Calculated properties

Compound, Space group, Functional, Remark, Net moment [μB per atom]
silver iron sulfide AgFeS2, "P-4m2, #115", DFT (r2SCAN), -, 0.00
B4CHfTa4, "Immm, #71", DFT (PBE), -, 0.00
B2LuO6Sc, "R-3, #148", DFT (r2SCAN), -, 0.00
palladium mercury selenide Pd5HgSe, "P4/mmm, #123", DFT (PBE), -, 0.00
B8 MgTe, -, DFT (PBE), -, 0.00
Li4TeO4, Cm, DFT (r2SCAN), -, 0.00
sodium beryllium hydride NaBeH3, "Pnma, #62", DFT (r2SCAN), -, 0.00
ZrNi4Al8 intermetallic, "R-3m, #166", DFT (r2SCAN), -, 0.00
SnMo4S8, F-43m, DFT (r2SCAN), -, 0.00
type-a CuF3K, -, r2SCAN+rVV10, -, 0.00
Cl4Cr2MgO2, "P21/c, #14", r2SCAN+rVV10, the magnetic order is undecided, 0.67
gallium hafnium fluoride Ga2HfF6, "R-3, #148", r2SCAN+rVV10, -, 0.00
lithium ytterbium arsenide LiYbAs, "P4/nmm, #129", DFT (r2SCAN), -, 0.00
Br12Se2W3, "C2/m, #12", r2SCAN+rVV10, -, 0.00
Cu3CdFe4O12, Im-3, DFT (r2SCAN), -, 0.65
ordered H3O5K0.75Li0.25S, "Pc, #7", r2SCAN+rVV10, -, 0.00
Al2B2O11P2, "C2, #5", DFT (r2SCAN), -, 0.00
GeO3Sn, "R-3, #148", DFT (r2SCAN), -, 0.00
Ag2BaSe4Si, "I-42m, #121", HSEsol, -, 0.00
strontium platinum silicide SrPtSi, "P213, #198", DFT (r2SCAN), -, 0.00
NaRhSn intermetallic, "P4/nmm, #129", DFT (r2SCAN), -, 0.00
InCl, R3m, r2SCAN+rVV10, -, 0.00
Sb2OS2, Pnma, r2SCAN+D4, -, 0.00
La2CrO2I4, P21/m, r2SCAN+U, -, 0.00